DFT results

PBEsol predicts that ZrMoC2 [P4/mmm] (+2.25% uniaxial strain along [001], other dimensions held) has a mean distance to the nearest neighbour of 2.251 Å, a shortest distance from C to its first shell of neighbours of 2.251 Å and a longest distance from C to its first shell of neighbours of 2.280 Å. PBEsol gives Cr₃Ru₃P₂ [Pm] ((010) plane strained biaxially by +2%, remaining dimensions unchanged) a mean distance to the nearest neighbour of 2.362 Å, a shortest distance from Cr to its first shell of neighbours of 2.303 Å and a longest distance from Cr to its first shell of neighbours of 2.953 Å. PBEsol predicts that cubic perovskite PbSnO3 [Pm-3m] (+2% uniaxial strain along [001], other dimensions held) has a mean distance to the nearest neighbour of 2.215 Å, a shortest distance from Sn to its first shell of neighbours of 2.038 Å and a longest distance from Sn to its first shell of neighbours of 2.078 Å. PBEsol predicts that GeSi5N8 [I-4] (+3% biaxial strain in the (001) plane, other dimensions held) has a mean distance to the nearest neighbour of 1.783 Å, a shortest distance from Ge to its first shell of neighbours of 1.870 Å and a longest distance from Ge to its first shell of neighbours of 1.870 Å. PBEsol predicts that MnFe₂Ni₉ [P4/mmm] ((001) plane strained biaxially by +2.25%, remaining dimensions unchanged) has a mean distance to the nearest neighbour of 2.487 Å, a shortest distance from Mn to its first shell of neighbours of 2.528 Å and a longest distance from Mn to its first shell of neighbours of 2.528 Å. PBEsol predicts that ordered Ta₀.₅Nb₀.₅P [Pc] ((001) plane strained biaxially by +2%, remaining dimensions unchanged) has a mean distance to the nearest neighbour of 2.540 Å, a shortest distance from Ta to its first shell of neighbours of 2.542 Å and a longest distance from Ta to its first shell of neighbours of 2.563 Å. PBE gives ZrVW [Imma] ((001) plane strained biaxially by -1.5%, remaining dimensions unchanged) a mean distance to the nearest neighbour of 2.767 Å, a shortest distance from V to its first shell of neighbours of 2.622 Å and a longest distance from V to its first shell of neighbours of 2.631 Å. PBEsol predicts that ZnHgTe2 [P-4m2] (+1.5% biaxial strain in the (001) plane, other dimensions held) has a mean distance to the nearest neighbour of 2.716 Å, a shortest distance from Zn to its first shell of neighbours of 2.678 Å and a longest distance from Zn to its first shell of neighbours of 2.678 Å. PBE gives HfVSi4 [Amm2] (+6.75% shear strain between [100] and [010]) a mean distance to the nearest neighbour of 2.468 Å, a shortest distance from Si to its first shell of neighbours of 2.399 Å and a longest distance from Si to its first shell of neighbours of 2.986 Å. PBE+D3(BJ) predicts that WTiO₄ [P6̄m2] (lattice fixed to that of WMoO₄) has a mean distance to the nearest neighbour of 2.017 Å and a mean distance from the Ti site to its 6 nearest neighbours of 1.987 Å. PBEsol predicts that HfMoN₂ [Pmmn] (lattice fixed to that of HfZrN₂) has a mean distance to the nearest neighbour of 2.233 Å and a mean distance from the Mo site to its 6 nearest neighbours of 2.228 Å. PBE predicts that a sheet of PbO (uniaxial strain εyy = -1.5%, y in-plane and ⊥ shortest lattice vector) has a mean distance to the nearest neighbour of 2.343 Å, a height between the outermost atoms of 2.394 Å, a shortest distance from Pb to its first shell of neighbours of 2.343 Å, a longest distance from Pb to its first shell of neighbours of 2.362 Å and a transverse strain in the plane of 1.539 %. PBEsol predicts that Cu₂FeSSe₂ [P3m1] (uniaxial strain ∥ [112̄0]: +2%, transverse dimensions constant) has a mean distance to the nearest neighbour of 2.296 Å, a shortest distance from S to its first shell of neighbours of 2.223 Å and a longest distance from S to its first shell of neighbours of 2.524 Å. LDA predicts that ZrGeO₄ [P4̄m2] (lattice fixed to that of ZrHfO₄) has a mean distance to the nearest neighbour of 1.986 Å and a mean distance from the Ge site to its 8 nearest neighbours of 2.180 Å. PBEsol predicts that AlN ([0001], [11̄00] shear strain component = +1.5%) has a mean distance to the nearest neighbour of 1.889 Å, a shortest distance from N to its first shell of neighbours of 1.888 Å and a longest distance from N to its first shell of neighbours of 1.904 Å. PBEsol gives ordered CdS₀.₅Se₀.₂₅Te₀.₂₅ [P3m1] ([0001], [11̄00] shear strain component = +1.2%) a mean distance to the nearest neighbour of 2.577 Å, a shortest distance from Se to its first shell of neighbours of 2.628 Å and a longest distance from Se to its first shell of neighbours of 2.645 Å. PBE predicts that GeNi₂O₄ [I4̄2m] (lattice fixed to that of GeCu₂O₄) has a mean distance to the nearest neighbour of 1.856 Å and a mean distance from the Ni site to its 4 nearest neighbours of 1.964 Å. PBEsol predicts that RhAg₄ [P1̄] (lattice fixed to that of CoAg₄) has a mean distance to the nearest neighbour of 2.783 Å and a mean distance from the Rh site to its 12 nearest neighbours of 2.795 Å. PBE predicts that tetragonal perovskite CsAgF₃ ((001) plane strained biaxially by +4.5%, remaining dimensions unchanged) has a mean distance to the nearest neighbour of 2.335 Å, a shortest distance from Cs to its first shell of neighbours of 3.291 Å and a longest distance from Cs to its first shell of neighbours of 3.439 Å. PBEsol gives TaAlAs [C2] (lattice fixed to that of TaGaAs) a mean distance to the nearest neighbour of 2.609 Å and a mean distance from the Al site to its 10 nearest neighbours of 2.780 Å. PBE predicts that Hf2Zr3Se10 [C2/m] (+1.5% uniaxial strain along [010], other dimensions held) has a mean distance to the nearest neighbour of 2.689 Å, a shortest distance from Hf to its first shell of neighbours of 2.661 Å and a longest distance from Hf to its first shell of neighbours of 2.952 Å. PBE predicts that NaAuClBr [R3m] (lattice fixed to that of NaAgClBr) has a mean distance to the nearest neighbour of 2.784 Å and a mean distance from the Au site to its 6 nearest neighbours of 2.871 Å. PBE predicts that TiO₂ [P2₁/c] (lattice fixed to that of ZrO₂) has a mean distance to the nearest neighbour of 1.831 Å and a mean distance from the Ti site to its 7 nearest neighbours of 2.222 Å. PBEsol predicts that CoNi₃Si₈ [Cmmm] ([100], [001] shear strain component = +2.25%) has a mean distance to the nearest neighbour of 2.301 Å, a shortest distance from Si to its first shell of neighbours of 2.287 Å and a longest distance from Si to its first shell of neighbours of 2.691 Å. LDA gives LiMg2Sn [Cm] (+3% shear strain between [100] and [010]) a mean distance to the nearest neighbour of 2.936 Å, a shortest distance from Mg to its first shell of neighbours of 2.990 Å and a longest distance from Mg to its first shell of neighbours of 3.330 Å. PBEsol predicts that ScCdInO₄ [R3m] ((112̄0) plane strained biaxially by -3%, remaining dimensions unchanged) has a mean distance to the nearest neighbour of 2.063 Å, a shortest distance from O to its first shell of neighbours of 2.010 Å and a longest distance from O to its first shell of neighbours of 2.235 Å. PBE gives ordered Hf₀.₅Ti₀.₅Si₂ [Amm2] ([010], [100] shear strain component = +3.6%) a mean distance to the nearest neighbour of 2.507 Å, a shortest distance from Ti to its first shell of neighbours of 2.570 Å and a longest distance from Ti to its first shell of neighbours of 2.802 Å. PBEsol predicts that GeSc₂Se₂Te₂ [Imm2] (uniaxial strain ∥ [010]: +1%, transverse dimensions constant) has a mean distance to the nearest neighbour of 2.699 Å, a shortest distance from Sc to its first shell of neighbours of 2.606 Å and a longest distance from Sc to its first shell of neighbours of 2.910 Å. r²SCAN gives KLaTi₂O₆ [P4/mmm] (lattice fixed to that of KLaHf₂O₆) a mean distance to the nearest neighbour of 2.202 Å and a mean distance from the Ti site to its 6 nearest neighbours of 2.055 Å. r²SCAN gives beta′-AgZn [Pm3̄m] ([001], [110] shear strain component = +2.25%) a mean distance to the nearest neighbour of 2.692 Å, a shortest distance from Zn to its first shell of neighbours of 2.692 Å and a longest distance from Zn to its first shell of neighbours of 2.750 Å. PBE gives a sheet of CdI₂ a mean distance to the nearest neighbour of 3.037 Å, a height between the outermost atoms of 3.442 Å, a lattice constant a of 4.333 Å and a mean distance from the Cd site to its 6 nearest neighbours of 3.037 Å. PBEsol gives ordered Sn₀.₂₅Si₀.₇₅ [P4̄m2] ([100], [001] shear strain component = +3.6%) a mean distance to the nearest neighbour of 2.421 Å, a shortest distance from Si to its first shell of neighbours of 2.375 Å and a longest distance from Si to its first shell of neighbours of 2.575 Å.